First-principles data

Compound  Symmetry  System  lab value  Method  Remark  Result
ilmenite-type LiTaO3  -  -  LiTaO3 (hexagonal, R3c): formation enthalpy -1419.2 kJ/mol, or -2.9418 eV/atom (298 K)  DFT-PBEsol  -  formation energy -2.72 eV per atom
NaFeSn2O6  C2/c, monoclinic  -  -  MACE-MPA-0 (machine-learned potential)  not the ground state  bulk modulus 71 GPa
NiBr2  R-3m, rhombohedral  -  -  DFT (LDA)  -  lowest optical phonon at the zone centre (negative if imaginary) 113.7 cm⁻¹
PtGe2Se3  Immm, orthorhombic  -  -  SevenNet-l3i5 (machine-learned potential)  -  formation energy -0.12 eV per atom
Mo2SSe2Te  P3m1, trigonal  +2.25% shear strain between [11-20] and [0001]  -  DFT (LDA)  -  energy relative to the unstrained cell 0.644 meV/atom; shear stress 0.461 GPa
Ti3Ru5RhAl3  P4mm, tetragonal  +4.5% uniaxial strain along [100]  -  DFT-PBE  -  volume 14.4 Å³ per atom
PbGe  F-43m, cubic  -  -  LAK  -  volume 34.7 Å³ per atom
ordered Zr0.5Hf0.5S2  Cmmm, orthorhombic  -  -  PET-OMAD-S (machine-learned potential)  -  volume 22.3 Å³ per atom
Ga2AlBAs4  P3m1, trigonal  -  -  PET-OMAD-S (machine-learned potential)  -  bulk modulus 75 GPa
ordered InSe0.5S0.5  -  two-dimensional (2D) nanosheet  -  DFT-PBE  -  lowest optical phonon at the zone centre (negative if imaginary) 36.94 cm⁻¹
MgZn3S2Se2  P3m1, trigonal  -1.5% uniaxial strain along [0001]  -  DFT-PBE  -  calculated smallest direct gap 1.528 eV
TiN  Fm-3m, cubic  on the lattice of HfN  unstrained TiN (B1, Fm-3m): Debye temperature 636 K (calorimetric, computed per mole of metal atoms only, low-temperature specific heat); unstrained TiN (Fm-3m): Poisson's ratio 0.19 (polycrystal, 298 K), longitudinal speed of sound 9.4 km/s (Brillouin scattering), transverse speed of sound 5.72 km/s (Brillouin scattering); unstrained TiN (cubic, Fm-3m): C44 170 GPa  DFT-PBEsol  -  elastic constant C44 134.8 GPa; Poisson's ratio (Hill average) 0.144; longitudinal speed of sound in a polycrystal 7.426 km/s; transverse speed of sound in a polycrystal 4.787 km/s; elastic Debye temperature 695.9 K